compound	symmetry	system	method	remark	result
Ir₂CuAl	P4mm, #99	-	HSE06	-	calculated band gap 0.00 eV
Sc₆Ir₃Cu₂Ag	Immm, #71	-	PBEsol	-	average volume per atom 16.7 Å³ per atom
Fe₆AlGaGe₄	Immm, #71	-	HISS	doubtful	excess enthalpy over a mechanical mixture of P6/mmm Fe₃GaGe₂ and P6/mmm Fe₃AlGe₂ -0.092 meV per atom
Fe3Al	Fm-3m	+2.4% biaxial strain in the (111) plane	PET-OMat-S (machine-learned potential)	-	average volume per atom 12.2 Å³ per atom
TaCoIrAl	Pmmm, #47	with the lattice vectors of TaRuIrAl	WC	-	net magnetization 0.24 μB/atom
3R-Lu₂CCl₂	-	-	N12-SX	-	calculated band gap 1.41 eV
Ba₂ScAuO₆	Fm3̄m, #225	-	r2SCAN	without LO-TO splitting	maximum zone-center phonon frequency (no LO-TO splitting) 716 cm⁻¹
TlInRuH6	P312	-	PBEsol	without LO-TO splitting	maximum zone-center phonon frequency (no LO-TO splitting) 1859 cm⁻¹
InGa₃P₄	Pmm2, #25	-	HSE06	-	calculated band gap 2.17 eV
CdAu2Al	P4/mmm	-	PBEsol	-	orientation-averaged ρλ product 10.71 10⁻¹⁶ Ω m²; in-plane ρ0 × λ (⊥ c) 10.64 10⁻¹⁶ Ω m²; ρλ product along [001] 10.84 10⁻¹⁶ Ω m²; VRH Poisson's ratio 0.426
GaSb₃Se₄Te₂	R3m, #160	-	optB88-vdW	-	average volume per atom 28.8 Å³ per atom
SrLaPt2P2	P-3m1	-	r2SCAN	-	wavenumber of the lowest-lying optical phonon at the Brillouin zone centre (negative if imaginary) 65.77 cm⁻¹
RbBe2F5	C2	+4.5% shear strain between [001] and [010]	r2SCAN	-	static k value 4.6
RhCuTe4	P2/m	-	PBEsol+SOC	-	density of states within about 0.2 eV of the Fermi energy 0.400 states/eV per atom
Pb₄S₂SeTe	P4mm, #99	+4.5% uniaxial deformation along [100]	r2SCAN	-	energy relative to the unstrained structure 9.962 meV per atom; uniaxial stress (tension positive) 2.404 GPa
SnSb₄Se₇	P3̄m1, #164	-	rVV10	-	wavenumber of the lowest-lying optical phonon at the Brillouin zone centre (negative if imaginary) 18.33 cm⁻¹